Calculated properties

Formula  Symmetry  Theory  Average DOS within approximately ±0.4 eV of the Fermi level [states/eV per atom]
BaMgInGa2  #22  GGA-PBEsol  0.346